## clean (100) surface of tungsten, one impact of a neutral 25 eV He atom, target at 0 K, bombarded at normal incidence, line of incidence 1.81 and 1.89 Å from two W atoms in the top surface plane, depth zero at the highest host atom, negative on the vacuum side
r2SCAN molecular dynamics results
remark: the total energy wasn't well conserved; one trajectory, not a mean
gain in potential energy (at 12.2 fs): 8.61 eV
gain in potential energy (at 14.5 fs): 8.37 eV
gain in potential energy (at 24.6 fs): 23.55 eV
gain in potential energy (at 38.6 fs): 7.70 eV
gain in potential energy (at 75.2 fs): 14.64 eV
gain in potential energy (at 122.8 fs): 17.82 eV

## threefold As with two Ga and one As neighbour, carrying a dangling bond, near the interface of Al2O3 on As-terminated GaAs(001), 1.2 Å into the GaAs from interface 1, the upper As-terminated (001) face of GaAs against Al2O3, total charge 0, reaction: As• + HF → As-F + H
HSE results
remark: one path at one site in one model; the dangling bond's spin starts on another atom; the released atom ends up bonded, not free; an end point may not be fully relaxed; more than one step, with one saddle converged; not checked against measurements
energy of the transition state relative to the neutral dangling bond alone and HF in the gas: 1.86 eV

## interstitially incorporated O close to where an amorphous HfO2 film meets a single layer of MoS2, 0.1 Å into the monolayer MoS2 from interface 2, bonded to 3 Hf at charge +2, bonded to 3 Hf at charge -2, Fermi level at the VBM of monolayer MoS2, against O2 molecules
HISS results
remark: one site in one model; the defect moves or rebonds away from this site; not checked against measurements
formation energy (charge +2): -2.03 eV

## a regular Si-N bond near the interface of Si3N4 on the polar faces of Al0.25Ga0.75N, 1.1 Å into the amorphous Si3N4 from interface 2, the N face, (000-1), of Al0.25Ga0.75N against Si3N4, total charge 0, reaction: Si-N + HF → Si-F + H-N
r²SCAN results
remark: one path at one site in one model; the bonds that change differ from those named; may include a change elsewhere in the stack; only H's modes are counted, with one too many at the saddle; not checked against measurements
zero-point correction to the forward barrier (with hydrogen): -0.024 eV
zero-point correction to the forward barrier (with deuterium): -0.017 eV
zero-point correction to the reverse barrier (with hydrogen): -0.067 eV
zero-point correction to the reverse barrier (with deuterium): -0.047 eV
zero-point correction to the reaction energy (with hydrogen): 0.042 eV
zero-point correction to the reaction energy (with deuterium): 0.030 eV

## monoclinic HfO2, Ta–H complex (Ta_{Hf}–H_{i}), total magnetization (μB): 0 for q = 0, 1 for q = -1
HISS results
remark: such values missed their lab check
relaxation energy (charge 0, from the geometry of charge -1): 0.99 eV
Huang Rhys factor (charge 0, from the geometry of charge -1): 20
effective phonon energy (charge 0, along the 0/-1 configuration coordinate): 42 meV
relaxation energy (charge -1, from the geometry of charge 0): 0.96 eV
Huang Rhys factor (charge -1, from the geometry of charge 0): 20
effective phonon energy (charge -1, along the 0/-1 configuration coordinate): 41 meV

## amorphous In-Zn mixed oxide with a molar In-to-Zn ratio of 2:1, O atom (bonded to 2 In and 2 Zn; 3.97 Å from the defect) at interstitial H (charge +1; as a hydroxyl; nearest metals Zn at 2.5 Å, In at 2.6 Å, In at 2.6 Å, Zn at 2.7 Å and In at 2.8 Å)
r²SCAN results
remark: such values missed their lab check; a learned potential made the glass
quadrupole coupling C_Q of ¹⁷O: -2.33 MHz
field-gradient asymmetry η: 0.64

## amorphous In-Ga-Zn-O (In:Ga:Zn = 3:1:2), O atom (bonded to 3 In; 3.86 Å from the defect) at interstitial H (charge +1; as a hydroxyl; nearest metals In at 2.4 Å, In at 2.4 Å, Ga at 2.4 Å, Zn at 2.6 Å and Zn at 3.2 Å)
LAK on r2SCAN geometries results
remark: such values missed their lab check; a learned potential made the glass
quadrupole coupling C_Q of ¹⁷O: 3.81 MHz

## one additional He atom incorporated in an amorphous Ta4N5 matrix, over-barrier hopping only, averaged over simulation cells
r2SCAN + harmonic transition-state theory results
remark: not checked against measurements; a cell of the glass isn't fully settled; the settled glass's own saddles weren't calculated, which makes the barrier unsure; for H in metallic glasses such barriers are mostly above the measured ones; a learned potential made the glass; may be off by several orders of magnitude
log10 of the diffusivity in m²/s (25 °C): -55.8
log10 of the diffusivity in m²/s (100 °C): -45.9
log10 of the diffusivity in m²/s (400 °C): -28.4

## bare Si(111), with adatoms and rest atoms (2×2), surface Si atom (bonded to 3 Si, and to O of the adsorbate; 0.2 Å above the adsorbate-free surface's top heavy atom) beside reacted acetic acid (inserted into a surface Si-Si bond), coverage 0.65 per nm²
r2SCAN ΔSCF on r2SCAN+rVV10 geometries results
remark: the real surface's full reconstruction is left out; other products may be lower
core-level Si 2p3/2 binding energy (from the vacuum level of the adsorbate-free surface, calibrated to one measured line): 105.24 eV
core-level Si 2p3/2 binding-energy shift (relative to the substrate's own line): 1.16 eV
initial-state part of the Si 2p3/2 shift (relative to the substrate's own line): 1.07 eV
final-state (screening) part of the Si 2p3/2 shift (relative to the substrate's own line): 0.09 eV

## SiH3N(CH3)2(ads) → SiH2N(CH3)2(ads) + H(ads) on Si-terminated IrSi(011), axes b < a < c, at an F precoverage of 5.1 nm⁻², lateral cell area: 1.57 nm²
r2SCAN+rVV10//rev-vdW-DF2 results
remark: the same calculation in rev-vdW-DF2 missed its lab check on clean surfaces' barriers; it may split as it lands; only an estimate, as no saddle converged
activation barrier from the adsorbed reactant: 0.14 eV

## wurtzite AlN, Mg–O complex (Mg_{Al}–O_{N}), charge +1, spin 1/2, about Cs symmetry, nucleus: N with 3 Al at 1.91 Å and 1 Mg at 2.21 Å, with the most spin
HSE results
principal ¹⁴N hyperfine value (smallest in size): -14.0 MHz
principal ¹⁴N hyperfine value (middle in size): -14.0 MHz
principal ¹⁴N hyperfine value (largest in size): 74.6 MHz
core-polarization part of the isotropic ¹⁴N hyperfine coupling: -29.4 MHz

## clean GaSb(110) with adsorbed MoO2Cl2, associative (non-dissociative) adsorption at 0.63 nm⁻²
r2SCAN+rVV10 results
shortest bond from adsorbate Mo to surface Sb: 2.95 Å
shortest bond from adsorbate O to surface Ga: 2.05 Å
largest change in Mo-Cl bond length on adsorption: 0.229 Å
largest change in Mo-O bond length on adsorption: 0.072 Å

## bromine-passivated Ge(100)-2×1 surface with one bromine atom on each dimer atom, etch step (*Ge)2(*GeBr)GeBr + Br2(g) → (*Ge)2GeBr2 + *GeBr2 (Br2 breaking the Ge-Ge dimer bond), 1.28 nm² slab model
HSE06-D3(BJ)//r2SCAN+rVV10 results
remark: r2SCAN+rVV10 missed its lab check on barriers; a lower path may exist
transition-state energy (relative to the separated reactants): 0.40 eV

## adsorbate-free Ir(111), band of the rock of CH2 bonded to C and Ir (mixed with the rock of CH3 bonded to C; one mode per cell) at the reacting site after the step ZnEt2 → ZnEt* + Et*, A_cell = 1.0 nm²
GGA-PBEsol results
remark: such values missed their lab check in r2SCAN+rVV10; the product may have lower forms
harmonic wavenumber: 631 cm-1

## amorphous In-Ga-Zn-O (In:Ga:Zn = 1:4:1), Ga atom (bonded to 4 O; to 5 O without the defect; 3.75 Å from the defect) at an O vacancy holding one H (charge -1; as H on metal; the missing O was bonded to 2 Ga and 1 Zn; nearest metals Ga at 1.3 Å, Ga at 1.7 Å, Zn at 2.1 Å, Ga at 3.0 Å and Ga at 3.5 Å)
HSE06 on r2SCAN geometries results
remark: such values missed their lab check; a learned potential made the glass; metals trap two of the electrons, and in HSE06 such forms are almost never as stable as charge +1
quadrupole coupling C_Q of ⁷¹Ga: 20.8 MHz

## otherwise clean InP(110) surface, reaction Cl* + H* → HCl(g) (recombinative desorption) at two bonded surface atoms (In-Cl and P-H), lateral cell area of 1.47 nm²
RPBE//r2SCAN+rVV10 results
remark: r2SCAN+rVV10 missed its lab check on barriers
activation barrier: 1.25 eV
reverse barrier (from the adsorbed products): 0.22 eV
overall barrier (largest rise from any state to a later one, desorption included): 1.25 eV

## VN in P-6m2, Cr interstitial migration
PBEsol on r2SCAN geometries results
remark: not checked against measurements
migration barrier (along [001]): 1.14 eV
upper bound on the migration barrier (in all three dimensions): 1.72 eV
solution energy at the highest saddle (against bulk Cr): 9.93 eV

## amorphous In-Ga-Zn-O (In:Ga:Zn = 2:1:1), In atom (bonded to 6 O at 2.11 to 2.43 Å), sample 8, generated by quenching, no defect introduced
LAK on r2SCAN geometries results
remark: such values missed their lab check, which had only other elements; a learned potential made the glass
quadrupole coupling C_Q of ¹¹⁵In: -262 MHz

## an S vacancy with added O near the interface of amorphous SiO2 on monolayer MoS2, 1.5 Å into the monolayer MoS2 from interface 1
HSE06+D3(BJ) results
remark: one site in one model; not checked against measurements
binding energy (positive if bound) relative to a free O atom (charge 0 before and after): 6.84 eV
binding energy (positive if bound) relative to a free O atom (Fermi level at the VBM of monolayer MoS2): 6.84 eV
binding energy (positive if bound) relative to a free O atom (Fermi level at mid-gap of monolayer MoS2): 6.84 eV

## Ta(NMe2)5 adsorbed on bare β-Si3N4(0001), coverage 0.67 per nm², reacted: split into TaC8H23N4 (on N and Si), H (on N) and C2H6N (on Si), 1 Ta-N and 1 C-H bonds opened
HSE06-D3//r2SCAN+rVV10 results
remark: not checked against measurements; the surface is metastable, as it has a lower form; other products may be lower
reactive adsorption energy from the gas (negative if exothermic): -6.14 eV

## the reaction Rh(MeCp)(chd)* → Rh(cyclo[C(CH2)CHCHCHCH])(chd)* + H* on Rh(111), chd: 1,3-cyclohexadiene
harmonic transition-state theory on r2SCAN+rVV10//rev-vdW-DF2 results
remark: the same calculation in rev-vdW-DF2 missed its lab check on barriers; an adsorbate's ring lies on the surface, and has nearly left its metal; the slab's lower magnetic state isn't used
log10 of the backward rate constant in s⁻¹ (300 °C, per site at unit coverages): -10.4

## the aqueous cleavage of the Si-N bond of Si(NH2)2(OH)-NHSiH3 (a cluster model of silicon nitride) by acid hydrolysis with H3O⁺, 1 further explicit water, etchant at 1 mol/L, associative path
DLPNO-CCSD(T)/CBS//B3LYP-D4 plus ωB97M-V/SMD solvation results
remark: this method missed its lab check; with so few waters the separated reactants lie too high, so the etchant seems too reactive
Gibbs energy of the reactant complex relative to the separated reactants (25 °C): -43.8 kJ/mol
Gibbs energy of the first transition state relative to the separated reactants (Si-O forms, 25 °C): -26.8 kJ/mol
Gibbs energy of the first intermediate relative to the separated reactants (adduct, 25 °C): -36.6 kJ/mol
Gibbs energy of the second transition state relative to the separated reactants (2 H transfers, 25 °C): 1.5 kJ/mol
Gibbs energy of the second intermediate relative to the separated reactants (adduct, 25 °C): -101.5 kJ/mol
Gibbs energy of the third transition state relative to the separated reactants (2 H transfers, 25 °C): 2.2 kJ/mol

## monoclinic ZrO2 in P21/c, Cl on O's site next to interstitial F, charge -1, spin 1/2, on the O site with 3 Zr at a mean 2.09 Å, about C1 symmetry, nucleus: Zr with 7 O at 2.04 to 2.35 Å and 1 Cl at 3.26 Å, 4.01 Å from the atom with the most spin
DD-PBE0 on HSE06 geometries results
remark: not checked against measurements; the sign means little, as η is near 1
quadrupole coupling eQVzz/h of ⁹¹Zr: 28.3 MHz

## first intermediate in the aqueous cleavage of the Si-O bond of Si(OH)3-OSi(NH2)3 (a cluster model of silicon oxynitride) by water, 3 further explicit waters, in pure water, associative path; at this point: adduct
ωB97M-V/SMD//B3LYP-D4 results
Si-O Wiberg bond order (bond to the leaving group): 0.67
intrinsic atomic orbital charge on the central Si: 1.88 e
intrinsic atomic orbital charge on the leaving O: -1.01 e

## the reaction SiFN(CH3)2* → N(CH3)2* + SiF* on Si-terminated ZrSi2(021) (axes c < a < b)
harmonic transition-state theory on r2SCAN+rVV10//rev-vdW-DF2 results
remark: the same calculation in rev-vdW-DF2 missed its lab check on barriers
log10 of the forward rate constant in s⁻¹ (200 °C): 5.8
log10 of the forward rate constant in s⁻¹ (300 °C): 7.0
log10 of the forward rate constant in s⁻¹ (400 °C): 7.8
log10 of the backward rate constant in s⁻¹ (300 °C, per site at unit coverages): 1.3

## gaseous Cr(CO)5(NH3), name: amminepentacarbonylchromium
PBE0-D3(BJ)//ωB97X-D3(BJ) results
remark: not checked against measurements
vertical electron affinity: 0.59 eV
adiabatic electron affinity (the anion is in loosely held pieces): 1.18 eV
anion vertical detachment energy (the anion is in loosely held pieces): 2.56 eV

## reaction of Pt(OH)Cl(CO)2 with H2O to form Pt(OH)2(CO)2 and HCl in the gas phase
PW6B95-D3(BJ) on a saddle from the learned potential OrbMol-v2 results
remark: not checked against measurements; DFT didn't confirm this saddle
transition-state electronic energy relative to the separated reactants (singlet path, step 1 of 2): 62.1 kJ/mol
transition-state electronic energy relative to the separated reactants (singlet path, step 2 of 2): 60.4 kJ/mol

## reaction Ni(CH2CHCH2)2(g) + 11 AlH(CH3)2(g) → NiAl3(s) + 2 Al(CH2CHCH2)(CH3)2(g) + 6 Al(CH3)3(g) + 11/2 H2(g)
optB88-vdW//rev-vdW-DF2 results
remark: this method missed its lab check, putting depositions too far uphill
electronic reaction energy: -6.98 eV
reaction free energy with each gas at 1 bar (200 °C): -6.45 eV
reaction free energy with each gas at 1 bar (300 °C): -6.40 eV
reaction free energy with each gas at 1 bar (400 °C): -6.35 eV

## ferroelectric o-phase (Pca21) Hf0.5Zr0.5O2 (001) layer between two grounded Mo (110) contacts, 8 cation planes, ordered cation sublattice, film's in-plane lattice imposed on bcc Mo, abrupt monodomain model, P taken from the cubic fluorite reference, top-interface N excess of 1/2 per topmost cation
TASK on r2SCAN+rVV10 geometries results
remark: not checked against measurements; such voltages were far off in lab checks, mostly with the wrong sign
built-in voltage (top electron barrier minus bottom, at zero displacement field): 0.00 V

## amorphous In-Zn oxide (In:Zn = 5:1), 11 O atoms (those within 4 Å of the defect) at an O vacancy (charge 0; the missing O was bonded to 3 In; nearest metals In at 1.6 Å, In at 1.9 Å, In at 2.1 Å, In at 3.6 Å and In at 3.6 Å)
r²SCAN results
remark: not checked against measurements; a learned potential made the glass
mean initial-state O 1s binding-energy shift (relative to the same atoms without the defect): 0.02 eV

## F adatom on Nb(100)
GGA-PBEsol results
remark: the same calculation in r2SCAN+rVV10 missed its lab check on barriers
hopping diffusion barrier in the easiest direction: 0.239 eV

## surface step CH2C(CH)N* → CH2CN* + CH* on aluminum/copper-terminated η2-CuAl(001), cell axes b < c < a
optB88-vdW//rev-vdW-DF2 results
remark: the same calculation in rev-vdW-DF2 missed its lab check; the surface itself rearranges
activation barrier from the adsorbed reactant: 1.42 eV